Calculated properties

rev-vdW-DF2 gives an ordered monolayer of the amine C10H6F17N (R-NH2 → RNH2*, R = 1H,1H,2H,2H-perfluorodecyl) on unmodified TiN (100) surface (areal density 3.2 nm⁻², 2-molecule supercell) (remark: this kind of calculation missed its lab check) a monolayer thickness d between the uppermost atoms of the uncoated substrate and of the molecules, neglecting H of 13.5 Å.

rev-vdW-DF2 predicts that an ordered monolayer of the carboxylic acid C11H5F17O2 (R-COOH → RCOO* + ½ H2, R = 1H,1H,2H,2H-perfluorodecyl) on unmodified ZrN (100) surface (areal density 2.73 nm⁻², 2-molecule supercell) (remark: this kind of calculation missed its lab check) has a monolayer thickness d between the uppermost atoms of the uncoated substrate and of the molecules, neglecting H of 12.8 Å.

rev-vdW-DF2 gives an ordered monolayer of the sulfonic acid C6H6O3S (R-SO3H → RSO3* + ½ H2, R = phenyl) on (100) face of bare copper (areal density 3.94 nm⁻², 2-molecule supercell) (remark: this kind of calculation missed its lab check) a monolayer thickness d between the uppermost atoms of the uncoated substrate and of the molecules, neglecting H of 6.9 Å.

rev-vdW-DF2 gives an ordered monolayer of the phosphonic acid C6H6F9O3P (R-PO(OH)2 → RPO3H* + H*, R = 1H,1H,2H,2H-perfluorohexyl, H* on a surface anion) on bare rutile TiO2(110) (areal density 2.09 nm⁻², 2-molecule supercell) (remark: this kind of calculation missed its lab check; sensitive to the slab's thickness) a monolayer thickness d between the uppermost atoms of the uncoated substrate and of the molecules, neglecting H of 6.5 Å.